Within r²SCAN, Ti4In2C3 [P-3m1] is found to have a volume per atom of 13.8 Å³/atom.

Th(CO3)(OH)2 [P2_1, No. 4] was studied in r2SCAN+rVV10, where its magnetic moment equals 0.00 Bohr magnetons per atom.

Within r²SCAN, TaPt9Sn2 [P63/mmc] is found to have a volume per atom of 16.1 Å³/atom.

Within r²SCAN, SnGeF6 [R-3] is found to have a volume per atom of 15.4 Å³/atom.

NiRhBi4 [Cm] was studied in r2SCAN+rVV10, where its volume per atom equals 24.1 Å³/atom.

Within HSEsol, Ga2N4SnZn [Pc, No. 7] is found to have a magnetic moment of 0.00 Bohr magnetons per atom.

Within HSE, CdGe3O7 [C2, No. 5] is found to have a magnetic moment of 0.00 Bohr magnetons per atom.

Within r²SCAN, Fe2P-type Pt2Ge [P-62m] (no spin) is found to have a formation energy from the elements of -0.36 eV/atom.

Within r²SCAN, PbBi2O6 [P-31m] is found to have a mass density of 8.30 g cm⁻³ and an E_coh per atom of 3.70 eV/atom.

Within r2SCAN+U, MnVO4 [I41md] is found to have a maximum local moment m_max of 2.73 μB, a saturation magnetisation μ_0M_s of 0.81 T and a ferromagnetic stabilization energy relative to the lowest competing magnetic order of 20.7 meV per magnetic atom.

Ca3Ag2Sn2P4 [P-3m1] was studied in r2SCAN+rVV10, where its formation energy from the elements equals -0.69 eV/atom.

A bromine-site vacancy (V(Br)) in Be2Br4S3Se3Sn3 [P2/m, No. 10] was studied in a hydrogen-like model (on r2SCAN+rVV10's band mass) (remark: a hydrogen-like estimate), where its donor level below the CBM (DD-RSH-CAM) equals 0.13 eV and its depth of the deepest anion vacancy level from the nearest band edge (DD-RSH-CAM) equals 0.13 eV.